Calculated properties

## GaIrS [Pmn21]
r²SCAN results
remark: signs depend on the cell's orientation
frequency-doubling coefficient d33: -310 pm/V
frequency-doubling coefficient d32: 50.8 pm/V
frequency-doubling coefficient d31: -48.6 pm/V

## TiRh4Zn2Al [P4/mmm]
r²SCAN results
median phonon energy weighted by contribution to the resistivity at 77 K: 17 meV

## CdSbP [C2]
HSE06 + SOC results
n_i at 600 K: 3.2e+16 cm^-3
n_i at 900 K: 6.4e+17 cm^-3

## Cs2IrOCl5 [Cmcm, #63]
r2SCAN+rVV10 results
gravimetric heat capacity at constant volume (298 K): 0.317 J/g·K